First-principles data

compound	case	theory	remark	ΔE_HOMO relative to the polar Pca2_1 phase, aligned at the anions [eV]	CBM relative to the polar Pca21 phase's CBM, anion-aligned [eV]
monoclinic (P21/c) Hf0.5Zr0.5O2 with La on 12.5% of the cation sites and Nb on 12.5% of the cation sites	stress-free, one quasi-random Hf12Zr12La4Nb4O64 cell	HSE06 on r²SCAN+rVV10 geometries	not checked against measurements	0.05	-0.10